| Crystal | Case | Functional | Remark | Vibrational frequency below which modes carry 50% of the phonon heat flux [THz] | Phonon mean free path at 50% cumulative thermal conductivity [nm] |
|---|---|---|---|---|---|
| 4H-silicon carbide | interstitial Ni atom (Ni_i), 4H polytype, charge +1, 1 unpaired electron(s), no free-carrier scattering, 1×10²⁰ defects/cm³, 300 K, RTA | PBEsol (partly with r²SCAN force constants) + T-matrix and Boltzmann transport | the same calculation in r2SCAN missed its lab check on dopants that give free carriers; the defect's scattering is probably a little low; leaves out scattering by the defect's spin or reorientation; rough, as its electronic state depends on the k-points; sensitive to a small gap between the defect's levels | 2.6 | 1500 |